Calculated properties

With ωB97M-V//ωB97X-D3(BJ), we obtain for the gas-phase ion-pair formation e⁻ + B(NH2)(NHtBu)2 → B(NH2)(NHtBu)⁺ + NHtBu⁻ + e⁻ (remark: not checked against measurements) a thermochemical onset at 0 K of 9.42 eV. With optB88-vdW//rev-vdW-DF2, we obtain for HF on the (101) face of Al/Cu-terminated θ-CuAl₂ (remark: the same calculation in rev-vdW-DF2 missed its lab check) an adsorption energy E_ads (negative = bound) of -0.27 eV. Calculations on gaseous Te(NEt2)(OH) (name: (diethylamido)(hydroxo)tellurium) with binary-encounter-Bethe (BEB) theory on Hartree-Fock orbitals with an ωB97M-V threshold (remark: not checked against measurements) yield a 70 eV total electron ionisation (EI) cross-section of 19.1 Å², a 100 eV total electron ionisation (EI) cross-section of 18.5 Å², a 200 eV total electron ionisation (EI) cross-section of 14.6 Å², a 500 eV total electron ionisation (EI) cross-section of 8.56 Å² and a 1000 eV total electron ionisation (EI) cross-section of 5.18 Å². With r²SCAN+rVV10//rev-vdW-DF2, we obtain for the reaction SiF3CH3* → CH3* + SiF3* on Mo/Si-terminated tetragonal MoSi2(110) (remark: the same calculation in rev-vdW-DF2 missed its lab check; DFT didn't follow the whole path) an E_TS − E_IS, with the adsorbed reactant as initial state of 0.91 eV and a saddle-point energy with respect to the gaseous reactant of 0.40 eV. With PW6B95-D3(BJ)//ωB97X-D3(BJ) (ωB97X-V for some structures), we obtain for the reaction of MoI₄ with SiH₂Cl₂ to form Mo(SiHCl₂)I₃ and HI in the gas phase (remark: not checked against measurements) a 298 K activation enthalpy for the triplet channel measured from the separated-reactant asymptote of 102.2 kJ/mol. Calculations on Sb at the Mo/TiN coincidence phase boundary, (110) plane of Mo against the Ti-terminated (111) plane of TiN (one solute atom per 0.98 nm², with TiN strained 0.2% and -2.7% to fit a 14:13 surface-cell match at 0.8° rotation) with DFT-PBEsol (remark: the same calculation in r2SCAN missed its lab check; an idealized interface, with no sites tried inside the TiN) yield a Rice-Wang change in work of separation per solute atom, solute on the TiN fracture surface (negative if embrittling) of -1.58 eV. With PBEsol ΔSCF on r²SCAN+rVV10 geometries, we obtain for a C atom (in CH3Al; bonded to 3 H and Al) of the adsorbed product of the step AlMe2* → AlMe* + Me* (earlier: AlMe3 monomer dissociates at its bond to Me) on pristine aluminum (111) substrate (adsorbed at a surface density of 0.91 × 10¹⁴ per cm²) (remark: not checked against measurements; the product may have lower forms) a ΔBE(C 1s) vs. C bonded to 3 H and Al in AlMe3(g) (adsorbate-free surface work function added) of -1.63 eV. Calculations on interstitial Zn at the As core of the perfect 60° dislocation in gallium arsenide GaAs [F4̄3m] (Burgers vector 1/2⟨110⟩, line along ⟨110⟩, glide plane (111), core structure: glide set, with a 5/7 ring and a single period, one defect per 16.0 Å of line) with HSE06 on r²SCAN geometries (remark: not checked against measurements) yield a most stable charge state at the dislocation core with the Fermi level at mid-gap of 0.00 e, a ground-state charge of the defect in bulk material away from the dislocation, E_F at the middle of the band gap of 2 e, a charge transition level ε(+2/0) at the dislocation core, relative to the bulk VBM of 0.53 eV and a (+2/0) transition level above the bulk valence band maximum for the defect in bulk material of 0.78 eV. With r²SCAN+rVV10, we obtain for HBr-treated bixbyite In₂O₃(111) (bare before treatment, 5.1 HBr/nm² adsorbed) (1.78 nm² surface cell) (remark: a rebuilt layer, which a real surface needn't reach) a ⟨q_Bader⟩ before modification, lifted surface In bonded to 2 added Br of 1.91 e, a post-modification mean Bader charge, lifted surface In bonded to 2 added Br of 1.76 e, an avg. In–O backbond length, pre-modification (only bonds left intact, raised surface In with 2 added Br attached) of 2.146 Å and a mean d(In–O) of intact back bonds after modification (lifted surface In bearing 2 added Br) of 2.162 Å. With HSE06 on r²SCAN geometries, we obtain for an O atom (bonded to 3 In and 1 Ga; 2.77 Å from the defect) at an O vacancy holding two H (charge 0; as two H on metals; the missing O was bonded to 3 In and 1 Zn; nearest metals In at 2.2 Å, Zn at 2.2 Å, In at 2.3 Å, In at 2.5 Å and Ga at 3.2 Å) in a-InGaZnO (In:Ga:Zn = 4:1:1) (remark: such values missed their lab check; a learned potential made the glass) a ¹⁷O quadrupolar coupling constant C_Q of 3.28 MHz. Calculations on the etch step (*Si)3Si(OH) + H2O(g) → (*Si)2Si(OH)2 + *SiH (H2O breaking the Si-Si back bond) on fully OH-capped Si(111) (1:1 ratio of OH to top-layer Si) (1.15 nm² surface cell) with transition-state theory on rev-vdW-DF2//r²SCAN+rVV10 (remark: r2SCAN+rVV10 missed its lab check on barriers) yield a log₁₀ of the barrier-crossing rate (s⁻¹ per free site) from the gas phase at 250 °C and 1 Torr of -8.4, a log₁₀ of the barrier-crossing rate (s⁻¹ per free site) from the gas phase at 600 °C and 1 Torr of -4.4, a log₁₀[k(25 °C)/s⁻¹] for reaction from the adsorbed complex of -16.5, a log₁₀[k(250 °C)/s⁻¹] for reaction from the adsorbed complex of -4.1 and a log₁₀[k(600 °C)/s⁻¹] for reaction from the adsorbed complex of 2.6. With DFT-HSE06, we obtain for a complex of a F atom occupying an O lattice site and a Ti atom occupying a Hf lattice site (FO–TiHf) in monoclinic HfO₂ [P2₁/c] (charge -1, spin 1, on the O site with 3 Hf at a mean 2.08 Å, about C1 symmetry, nucleus: O with 2 Hf at 1.98 to 2.06 Å and 1 Ti at 2.13 Å, 2.13 Å from the atom with the most spin) (remark: the sign means little, as η is near 1) a ¹⁷O quadrupole coupling constant of 0.40 MHz and a nuclear quadrupole coupling asymmetry η of 0.90.